Relaxed structures from a DFT study of interstitial Na at the perfect screw dislocation in SiC (F-43m)

They can include metastable forms and reference structures, such as a clean host or a free molecule. Learned potentials proposed many of the starting structures, and made any amorphous part.

The defect in the dipole's cell (C288NaSi288, charge -3), relaxed in r2SCAN:
577
Lattice="16.3671 -15.1168 1.5399 15.8743 15.1168 -1.5401 0 0 12.3218" pbc="T T T"
Si 23.155 7.877 -0.737
C 10.643 7.189 -0.581
C 21.359 7.282 -0.583
Si 10.643 5.306 -0.53
Si 12.424 7.831 -0.472
Si 19.553 10.428 -0.456
C 14.234 4.705 -0.391
C 19.581 4.758 -0.436
Si 16.009 5.355 -0.382
C 16.002 7.242 -0.414
Si 17.78 7.891 -0.44
C 12.424 9.713 -0.444
C 17.773 9.779 -0.397
Si 14.196 10.365 -0.369
Si 14.26 2.817 -0.281
C 14.179 12.25 -0.257
Si 15.94 12.909 -0.221
C 10.92 -0.395 0.045
Si 26.022 0.223 0.043
Si 31.335 0.304 0.02
C 15.881 14.795 -0.025
Si 4.423 0.368 0.073
C 19.769 -2.814 0.302
Si 10.88 -2.283 0.297
Si 23.025 0.422 0.337
C 4.375 2.249 0.302
Si 21.546 -2.157 0.352
Si 27.693 2.785 0.355
C 9.127 -2.988 0.528
C 25.918 2.137 0.485
Si 6.148 2.867 0.505
Si 9.098 -4.816 0.608
C 6.144 4.753 0.581
C 23.408 -5.348 0.658
Si 24.057 5.368 0.722
C 7.284 -5.357 0.85
Si 7.939 5.338 0.809
C 7.946 7.223 0.763
C 24.063 7.249 0.756
Si 25.211 -4.772 0.913
C 22.25 4.812 0.944
Si 9.746 7.814 0.925
C 25.215 -2.913 1.001
Si 22.251 2.955 1.043
Si 20.46 7.917 0.993
C 20.458 9.804 1.042
Si 5.425 -2.139 1.147
C 8.27 -0.459 1.124
C 9.803 2.144 1.067
C 11.553 4.679 1.055
Si 13.331 5.323 1.124
Si 18.681 5.384 1.11
C 13.326 7.208 1.086
C 18.678 7.272 1.085
Si 15.102 7.859 1.126
Si 11.529 10.331 1.09
C 3.652 -2.798 1.205
Si 26.972 -2.271 1.225
C 20.49 2.253 1.225
Si 11.575 2.792 1.168
C 16.905 4.735 1.167
C 15.096 9.743 1.162
Si 16.869 10.398 1.169
C 15.158 2.192 1.295
Si 16.924 2.847 1.273
C 16.845 12.282 1.283
C 13.466 -0.354 1.548
C 26.944 -0.384 1.533
C 18.732 -0.293 1.529
Si 9.948 0.265 1.459
Si 15.216 0.303 1.498
Si 20.471 0.353 1.456
C 5.32 -0.257 1.58
Si 1.753 0.338 1.553
Si 28.691 0.272 1.579
Si 13.518 -2.239 1.745
C 15.41 -12.924 1.758
Si 17.175 -12.268 1.779
C 17.081 -2.836 1.763
Si 18.846 -2.178 1.774
C 28.618 2.162 1.832
Si 3.476 2.874 1.845
C 17.157 -10.381 1.885
Si 13.578 -9.792 1.928
Si 18.931 -9.733 1.944
Si 15.348 -7.257 1.924
C 15.34 -5.373 1.885
Si 17.113 -4.721 1.879
C 11.756 -2.89 1.853
C 11.799 -10.435 2
C 13.572 -7.905 1.964
C 18.93 -7.847 1.968
C 20.711 -5.316 2.01
Si 11.767 -4.771 1.963
C 22.504 -2.782 2.032
Si 8.182 -2.247 2.016
Si 9.986 -7.277 2.133
Si 20.712 -7.204 2.06
C 9.988 -5.401 2.13
Si 22.506 -4.687 2.132
Si 6.998 0.442 2.111
C 7.054 2.307 2.097
Si 24.98 2.834 2.148
C 24.98 4.721 2.186
Si 23.155 7.892 2.347
C 8.86 4.693 2.421
C 26.123 -5.44 2.469
Si 6.376 -4.689 2.451
C 6.385 -2.791 2.546
Si 24.315 -2.237 2.525
Si 8.861 2.802 2.489
Si 21.35 5.424 2.515
C 10.647 7.185 2.505
C 21.356 7.3 2.503
Si 23.028 0.534 2.626
C 23.17 2.4 2.571
C 19.574 4.769 2.645
Si 10.649 5.305 2.554
Si 12.427 7.827 2.61
Si 17.779 7.89 2.642
C 12.429 9.708 2.639
Si 19.551 10.423 2.626
C 27.898 -2.907 2.743
C 14.23 4.701 2.691
Si 16.006 5.352 2.699
C 16 7.24 2.667
C 17.771 9.777 2.684
Si 14.2 10.363 2.713
Si 2.733 -2.174 2.809
Si 29.654 -2.243 2.847
C 12.476 2.158 2.773
C 17.816 2.228 2.834
Si 14.251 2.811 2.801
Si 19.582 2.881 2.753
C 14.187 12.247 2.825
Si 15.946 12.909 2.861
C 21.375 -0.255 3.049
Si 12.53 0.274 3.04
Si 17.841 0.337 3.027
C 10.728 -0.377 3.13
C 29.624 -0.357 3.057
C 2.637 -0.292 3.059
C 16.103 -0.324 3.065
Si 31.363 0.304 3.094
Si 4.369 0.36 3.143
C 15.895 14.795 3.061
Si 26.078 0.27 3.151
C 18.078 -12.892 3.297
Si 14.509 -12.301 3.336
C 14.416 -2.87 3.301
Si 16.175 -2.211 3.266
C 14.483 -10.412 3.443
Si 16.258 -9.762 3.435
C 18.018 -5.341 3.446
Si 14.441 -4.754 3.416
C 19.765 -2.8 3.38
Si 10.837 -2.254 3.378
Si 21.539 -2.134 3.438
C 4.374 2.251 3.383
Si 27.703 2.796 3.433
C 19.83 -10.359 3.491
C 16.249 -7.876 3.465
Si 12.675 -7.283 3.521
Si 18.028 -7.227 3.491
C 12.669 -5.401 3.488
Si 19.798 -4.691 3.503
C 24.376 -0.439 3.454
C 25.933 2.153 3.547
Si 10.899 -9.797 3.584
Si 21.61 -9.727 3.626
C 10.892 -7.917 3.628
C 21.611 -7.847 3.632
C 9.046 -2.816 3.606
Si 6.138 2.922 3.595
C 23.412 -5.365 3.733
Si 9.069 -4.739 3.686
C 6.141 4.782 3.668
Si 23.405 -7.247 3.786
Si 24.05 5.358 3.794
C 7.948 7.226 3.844
C 24.06 7.244 3.832
C 7.279 -5.335 3.933
Si 7.944 5.344 3.89
Si 25.225 -4.817 3.967
C 25.252 -2.982 4.029
C 22.239 4.811 4.027
Si 9.747 7.817 4.008
Si 22.241 2.942 4.1
C 11.547 4.67 4.141
Si 20.454 7.918 4.079
C 20.45 9.799 4.127
Si 5.427 -2.158 4.226
C 9.784 2.116 4.172
Si 13.329 5.319 4.208
Si 18.677 5.387 4.194
C 13.324 7.205 4.17
C 18.675 7.272 4.168
Si 15.102 7.858 4.209
C 15.097 9.743 4.247
Si 11.53 10.329 4.169
C 3.652 -2.807 4.285
Si 27.006 -2.285 4.286
C 20.473 2.261 4.294
Si 11.565 2.777 4.26
C 16.903 4.736 4.25
Si 16.87 10.398 4.251
C 15.156 2.191 4.376
Si 16.921 2.849 4.355
C 16.848 12.284 4.366
Si 20.461 0.362 4.513
C 13.462 -0.358 4.599
C 27.039 -0.398 4.563
C 5.26 -0.289 4.638
C 18.717 -0.286 4.594
Si 1.765 0.339 4.645
Si 15.207 0.301 4.565
Si 28.743 0.27 4.64
Si 6.98 0.417 4.623
Si 9.902 0.239 4.72
C 15.419 -12.925 4.838
C 17.077 -2.836 4.844
Si 13.512 -2.243 4.815
Si 17.181 -12.269 4.859
C 11.751 -2.897 4.912
Si 18.839 -2.172 4.853
C 28.625 2.158 4.906
Si 3.478 2.875 4.929
C 17.158 -10.382 4.966
Si 13.579 -9.789 5.01
Si 18.932 -9.736 5.024
C 13.572 -7.903 5.046
C 18.927 -7.853 5.047
Si 15.348 -7.257 5.006
C 15.338 -5.373 4.967
Si 11.764 -4.777 5.031
Si 17.111 -4.721 4.961
C 11.802 -10.43 5.081
Si 20.709 -7.217 5.138
C 20.702 -5.333 5.086
C 22.485 -2.833 5.084
C 24.356 -0.466 5.14
Si 9.982 -7.281 5.196
C 9.984 -5.404 5.18
Si 22.493 -4.717 5.202
C 7.043 2.241 5.156
Si 24.955 2.8 5.191
Si 8.174 -2.298 5.272
C 24.965 4.699 5.259
Si 23.152 7.88 5.427
C 26.122 -5.434 5.548
Si 6.365 -4.702 5.544
Si 24.299 -2.314 5.451
C 8.85 4.691 5.501
C 8.262 -0.467 5.61
C 23.138 2.296 5.567
Si 8.841 2.798 5.569
Si 10.644 5.306 5.636
Si 21.348 5.419 5.591
C 10.642 7.19 5.587
C 21.353 7.294 5.586
C 6.366 -2.817 5.651
C 19.573 4.768 5.727
Si 12.424 7.83 5.693
Si 17.78 7.892 5.725
C 12.423 9.712 5.722
Si 19.553 10.429 5.71
C 27.902 -2.911 5.819
Si 19.583 2.881 5.827
C 14.234 4.705 5.774
Si 16.009 5.356 5.782
C 16.002 7.242 5.75
C 17.773 9.78 5.767
Si 14.196 10.364 5.796
Si 2.737 -2.169 5.893
Si 29.658 -2.244 5.926
C 12.496 2.161 5.856
C 17.816 2.227 5.917
Si 14.259 2.817 5.884
C 14.18 12.248 5.91
Si 15.94 12.909 5.944
C 21.289 -0.326 6.043
Si 22.982 0.463 5.968
C 29.639 -0.359 6.132
C 16.092 -0.324 6.149
Si 26.014 0.222 6.068
Si 12.615 0.274 6.12
Si 17.842 0.336 6.105
C 15.885 14.794 6.144
C 10.92 -0.395 6.208
C 2.666 -0.286 6.15
Si 31.368 0.305 6.175
Si 4.426 0.369 6.236
Si 16.171 -2.211 6.347
C 18.081 -12.891 6.38
Si 14.513 -12.3 6.416
C 14.408 -2.867 6.382
C 14.484 -10.413 6.523
Si 16.258 -9.764 6.515
C 16.248 -7.879 6.545
C 18.014 -5.348 6.526
Si 14.436 -4.752 6.497
C 19.753 -2.822 6.454
Si 10.879 -2.283 6.46
Si 21.521 -2.173 6.488
C 4.376 2.25 6.465
Si 27.682 2.771 6.5
C 19.831 -10.358 6.573
Si 12.668 -7.283 6.601
Si 18.026 -7.232 6.571
C 12.66 -5.397 6.569
Si 19.792 -4.705 6.582
C 25.894 2.111 6.595
Si 10.886 -9.804 6.662
Si 21.609 -9.72 6.717
C 10.881 -7.912 6.707
C 21.611 -7.842 6.716
C 9.127 -2.987 6.691
Si 6.149 2.869 6.667
C 6.145 4.755 6.743
C 23.408 -5.359 6.808
Si 9.097 -4.815 6.77
Si 23.405 -7.241 6.867
Si 24.058 5.35 6.87
C 7.945 7.231 6.925
C 24.062 7.238 6.913
C 7.284 -5.354 7.013
Si 25.209 -4.774 7.029
Si 7.94 5.344 6.971
C 25.215 -2.908 7.059
C 22.251 4.792 7.091
Si 9.738 7.837 7.085
C 9.803 2.146 7.229
Si 22.257 2.926 7.16
C 11.552 4.683 7.22
Si 20.46 7.916 7.161
C 20.458 9.803 7.208
Si 11.517 10.346 7.249
Si 26.986 -2.272 7.342
Si 5.424 -2.139 7.31
C 8.27 -0.458 7.286
Si 11.575 2.794 7.332
C 16.906 4.736 7.333
Si 13.331 5.326 7.288
Si 18.682 5.385 7.276
C 13.324 7.211 7.251
C 18.678 7.272 7.251
Si 15.101 7.86 7.29
C 15.094 9.744 7.328
Si 16.866 10.398 7.333
C 3.652 -2.798 7.37
C 20.489 2.247 7.364
Si 16.926 2.848 7.44
C 16.841 12.282 7.449
C 15.16 2.192 7.462
C 26.99 -0.396 7.565
Si 9.948 0.266 7.623
Si 20.463 0.348 7.578
C 13.468 -0.355 7.715
C 5.319 -0.256 7.744
C 18.731 -0.299 7.68
Si 1.755 0.338 7.719
Si 15.217 0.303 7.669
Si 28.717 0.268 7.687
C 15.419 -12.924 7.919
Si 17.18 -12.267 7.941
C 17.081 -2.839 7.924
Si 13.518 -2.24 7.909
Si 18.848 -2.183 7.935
C 17.158 -10.381 8.047
C 15.338 -5.375 8.046
Si 17.112 -4.723 8.041
C 11.756 -2.891 8.016
C 28.608 2.155 7.98
Si 3.476 2.876 8.008
Si 13.572 -9.798 8.087
Si 18.932 -9.734 8.105
C 13.568 -7.91 8.124
C 18.929 -7.849 8.128
Si 15.346 -7.26 8.085
Si 11.766 -4.774 8.124
C 11.79 -10.446 8.156
Si 20.711 -7.208 8.22
C 20.708 -5.324 8.165
C 22.502 -2.807 8.153
Si 8.182 -2.247 8.178
Si 23.056 0.437 8.248
Si 9.983 -7.283 8.292
C 9.987 -5.405 8.291
Si 22.5 -4.695 8.281
Si 6.998 0.444 8.273
C 7.054 2.309 8.259
Si 24.975 2.798 8.27
C 24.976 4.697 8.338
Si 23.158 7.882 8.505
C 26.104 -5.401 8.622
Si 6.376 -4.69 8.614
Si 24.325 -2.252 8.557
C 8.859 4.699 8.582
C 6.385 -2.791 8.709
C 24.487 -0.493 8.705
C 23.173 2.292 8.652
Si 8.86 2.806 8.651
Si 10.646 5.317 8.715
Si 21.363 5.397 8.671
C 10.64 7.204 8.665
C 21.362 7.281 8.665
C 19.583 4.759 8.806
C 16 7.24 8.83
Si 12.422 7.838 8.771
Si 17.779 7.889 8.805
C 12.417 9.721 8.801
C 17.771 9.776 8.846
Si 19.55 10.422 8.788
C 27.875 -2.893 8.898
C 12.478 2.158 8.935
Si 19.599 2.87 8.908
C 14.23 4.701 8.854
Si 16.007 5.353 8.862
Si 14.191 10.369 8.875
Si 2.73 -2.175 8.974
Si 29.636 -2.239 9.007
C 17.83 2.223 8.997
Si 14.253 2.812 8.964
C 14.169 12.253 8.989
Si 15.932 12.91 9.024
C 21.458 -0.249 9.127
C 29.593 -0.355 9.213
C 2.633 -0.292 9.226
C 16.124 -0.324 9.234
Si 26.086 0.208 9.155
Si 12.531 0.274 9.204
Si 17.873 0.333 9.197
C 15.872 14.795 9.227
C 10.729 -0.378 9.293
Si 31.343 0.304 9.257
Si 4.367 0.36 9.308
Si 16.184 -2.212 9.43
C 18.079 -12.891 9.46
Si 14.502 -12.303 9.493
C 14.421 -2.87 9.463
C 19.786 -2.798 9.534
Si 10.837 -2.255 9.54
C 4.373 2.251 9.545
C 14.479 -10.414 9.602
Si 16.256 -9.763 9.595
C 16.249 -7.876 9.625
C 12.669 -5.403 9.649
C 18.022 -5.339 9.606
Si 14.443 -4.755 9.578
Si 21.577 -2.131 9.572
Si 27.68 2.778 9.591
C 19.831 -10.357 9.653
Si 10.892 -9.81 9.742
Si 12.672 -7.287 9.681
Si 18.029 -7.227 9.651
Si 19.806 -4.688 9.662
C 25.907 2.122 9.689
Si 21.611 -9.723 9.788
C 10.89 -7.925 9.787
C 21.612 -7.843 9.794
Si 9.069 -4.742 9.847
C 9.046 -2.818 9.767
Si 6.137 2.924 9.757
C 6.141 4.785 9.83
Si 23.404 -7.234 9.948
C 23.405 -5.351 9.892
Si 24.061 5.344 9.948
C 7.945 7.237 10.005
C 24.063 7.233 9.99
C 7.28 -5.342 10.093
Si 25.204 -4.762 10.132
Si 7.943 5.351 10.052
C 25.209 -2.908 10.189
C 22.266 4.76 10.179
Si 9.738 7.839 10.17
Si 20.458 7.909 10.236
C 9.783 2.117 10.332
Si 22.258 2.88 10.273
C 11.545 4.673 10.298
C 13.322 7.209 10.327
C 18.678 7.266 10.328
C 20.452 9.793 10.285
Si 11.517 10.347 10.335
C 3.651 -2.808 10.447
Si 26.967 -2.264 10.449
Si 5.426 -2.159 10.388
Na 23.884 0.691 10.414
Si 11.564 2.779 10.419
C 16.907 4.733 10.41
Si 13.327 5.321 10.367
Si 18.684 5.379 10.353
Si 15.101 7.86 10.368
C 15.094 9.745 10.405
Si 16.868 10.399 10.41
C 15.162 2.191 10.536
C 20.495 2.248 10.455
Si 16.93 2.846 10.516
C 16.844 12.285 10.524
C 26.951 -0.385 10.716
Si 15.218 0.301 10.727
Si 20.57 0.363 10.663
C 13.468 -0.358 10.76
C 5.26 -0.29 10.8
C 18.794 -0.286 10.759
Si 1.751 0.338 10.809
Si 28.683 0.269 10.798
Si 6.979 0.416 10.784
Si 9.901 0.239 10.88
C 15.41 -12.925 10.998
Si 17.175 -12.269 11.02
C 17.094 -2.832 11.005
Si 13.516 -2.243 10.976
Si 18.866 -2.172 11.014
C 17.157 -10.382 11.126
C 15.343 -5.371 11.128
Si 17.118 -4.718 11.122
C 11.753 -2.897 11.073
C 28.607 2.159 11.069
Si 3.474 2.875 11.09
C 11.793 -10.44 11.241
Si 13.574 -9.794 11.17
Si 18.932 -9.734 11.185
C 13.571 -7.906 11.206
C 18.929 -7.849 11.208
Si 15.348 -7.257 11.167
C 20.708 -5.323 11.248
Si 11.765 -4.778 11.192
Si 20.712 -7.209 11.3
C 9.985 -5.407 11.34
C 22.497 -2.802 11.256
C 7.042 2.24 11.317
Si 9.984 -7.285 11.355
Si 22.5 -4.69 11.366
Si 8.174 -2.299 11.432
Si 24.978 2.845 11.427
C 24.973 4.72 11.433
C 26.105 -5.401 11.716
Si 6.366 -4.705 11.703
Si 24.304 -2.251 11.699
Si 8.84 2.798 11.729
C 8.85 4.691 11.66
Si 21.359 5.403 11.747
C 6.366 -2.82 11.81
C 8.261 -0.468 11.77
C 23.148 2.27 11.834
C 27.874 -2.891 11.991
C 12.496 2.161 12.013
Si 19.597 2.869 11.993
Si 2.735 -2.169 12.052
Si 29.633 -2.238 12.093
C 17.827 2.223 12.077
C 24.416 -0.531 12.163
C 29.583 -0.354 12.308
C 2.663 -0.286 12.308
C 16.111 -0.322 12.305
C 21.36 -0.302 12.287
Si 12.614 0.274 12.278
Si 17.872 0.334 12.261
C 18.075 -12.892 12.54
C 14.413 -2.864 12.541
Si 16.179 -2.209 12.505
Si 14.501 -12.303 12.575
C 14.481 -10.414 12.683
C 19.83 -10.357 12.734
Si 16.257 -9.764 12.675
C 16.25 -7.878 12.706
Si 18.028 -7.229 12.732
C 12.663 -5.395 12.73
C 18.019 -5.344 12.688
Si 14.44 -4.75 12.657
Si 19.799 -4.696 12.745
Si 10.897 -9.796 12.826
Si 12.672 -7.279 12.762
Si 21.608 -9.718 12.878
C 10.885 -7.907 12.869
C 21.611 -7.838 12.879
Si 23.404 -7.234 13.031
